compound & symmetry & functional & remark & energy of mixing from WCo2Ga and WMn2Ga in the P4/mmm structure [meV/atom] \\
\hline
W2MnCo3Ga2 & I4mm & PBEsol & doubtful: the cell and its end members may not have kept one structure & 37.22 \\